Crystal; Symmetry; Case; Theory; Calculated bandgap energy [eV]
ScPt5Sb; P4/mmm; at 1.5 GPa; r2SCAN+D3(BJ); 0.00
Pb₅SnZnSe₇; R3m; -; HSE06; 0.59